Simulation summary

When MgHgTe2 [R3m, rhombohedral] is calculated with r2SCAN, the density is 5.758 g/cm3, the mean nearest-neighbor separation is 2.812 angstrom, the lattice parameter a is 4.624 angstrom, the unit-cell parameter c is 22.43 angstrom and the average of the 4 shortest interatomic distances from the Hg site is 2.845 angstrom.
We ran r2SCAN+D3(BJ)-ATM on ScIrGa2 [Cmcm] and found that its atomic volume is 16.5 Å³ per atom.
When NaPtAgGe2 [I-4m2, tetragonal] is calculated with SevenNet-0 (machine-learned potential), the atomic volume is 20.1 Å³ per atom.
We ran evGW0@r2SCAN on Zn4As2IBr [I-4, tetragonal] (+1.6% biaxial strain in the (100) plane) and found that its calculated lowest direct band-gap energy E_dir is 2.423 eV.